With binary-encounter-Bethe (BEB) theory on Hartree-Fock orbitals with an ωB97M-V threshold, we obtain for gaseous RhH(PF3)4 (name: hydridotetrakis(trifluorophosphine)rhodium) (remark: not checked against measurements; Hartree-Fock's electronic state may differ from DFT's) a 10 eV total electron ionisation (EI) cross-section of 0.107 Å², a 12 eV total electron ionisation (EI) cross-section of 0.553 Å², a 15 eV total electron ionisation (EI) cross-section of 1.42 Å², a 20 eV total electron ionisation (EI) cross-section of 3.54 Å², a 30 eV total electron ionisation (EI) cross-section of 10.5 Å² and a 50 eV total electron ionisation (EI) cross-section of 18.7 Å².
Calculations on the reaction [C6H13S]* + MoCl5 → Cl* + [C6H13S]MoCl4 at a full inhibitor layer of hexanethiol (bound by HexSH + OH* → C6H13S* + H2O; 4.5 per nm²), less one molecule per cell, on OH-terminated amorphous Al2O3 (7.2 OH nm⁻²) (1.11 nm² supercell, gas pressure 10 Pa) with transition-state theory on optB88-vdW//r2SCAN+rVV10 (remark: not checked against measurements; a higher saddle may lie on the way; from a constrained structure, not a true saddle; in the adsorbed product the ligand only bridges to the surface; one patch of a glass that a learned potential made; the products lie above the transition state; the separated products may be too high; the slab has a lower form; the top may be a constrained point on the way into the layer; with estimated vibrations) yield a log10(r_net / s⁻¹) per site at 250 °C, competing reactions neglected of 3.8, a log10(r_net / s⁻¹) per site at 400 °C, competing reactions neglected of 3.3 and a log10(r_net / s⁻¹) per site at 550 °C, competing reactions neglected of 2.4.
Calculations on a Ti substitutional (Ti_W) in W (space group Im-3m) with RPBE + defect scattering theory (remark: spin-orbit coupling would change it) yield a Δρ_0/c in the dilute limit of 1.15 μΩ cm per at.%.
Calculations on Gd-substituted polar orthorhombic HfO2 with Gd on 12.5% of cation sites and 3.12% of the O sites vacant to compensate it ((111)-oriented film at +2% biaxial strain, single Hf28Gd4O62 special quasirandom structure) with r²SCAN (remark: not checked against measurements; the polar phase is strongly distorted) yield an a lattice parameter of 5.303 angstrom, a unit-cell parameter b of 5.151 angstrom and a lattice constant c of 5.147 angstrom.
With HSE06 on r2SCAN geometries, we obtain for a Ga atom (bonded to 4 O at 1.85 to 1.91 Å) in amorphous oxide of In and Ga in the atomic ratio 1:5 (defect-free, melt-quenched sample 1) (remark: such values missed their lab check; a learned potential made the glass) a ⁷¹Ga quadrupolar coupling constant C_Q of -22.2 MHz.
With harmonic transition-state theory on r2SCAN+rVV10//rev-vdW-DF2, we obtain for the elementary step CH3CCHC* → CH2CCHC* + H* at the Ni/Si-terminated (111) surface of NiSi (remark: the same calculation in rev-vdW-DF2 missed its lab check on barriers) a log10 of the forward rate coefficient in s⁻¹ at 200 °C of 0.0, a log10 of the forward rate coefficient in s⁻¹ at 300 °C of 2.0, a log10 of the forward rate coefficient in s⁻¹ at 400 °C of 3.5 and a log10 of the reverse rate constant in s⁻¹ at 300 °C, per site at unit coverages of 2.5.
Calculations on self-trapped holes (a peroxide at charge +2) in amorphous In-Ga oxide (In:Ga = 2:1) (on atoms within a few Å of an O site at the top of the valence band, originally bonded to Ga at 1.86 Å, Ga at 1.87 Å, In at 2.15 Å) with r²SCAN (remark: a learned potential made the glass; not checked against measurements, and a related check on crystals missed; a single hole may be bound too weakly; one site in one model; includes a lasting rearrangement of the glass) yield an effective correlation energy U_eff of -0.36 eV.
Calculations on H2O2 adsorbed on the bare a-InGaZnO4 surface (a = amorphous) (adsorbed as the whole molecule, 0.86 per square nanometre) with RPBE-D3//r2SCAN+rVV10 (remark: not checked against measurements; one small patch, and a learned potential made the glass; at best metastable, as a reacted form is lower in r2SCAN+rVV10) yield an adsorbate binding energy E_b (more negative = stronger binding) of -1.20 eV.